Calculated properties

Compound	Space group	Functional	Remark	Highest optical phonon frequency at Γ [cm⁻¹]
MgZr2As2	P4/mbm	GGA-PBEsol	without LO-TO splitting	255
HfSbS4	C2/m	rVV10	without LO-TO splitting	316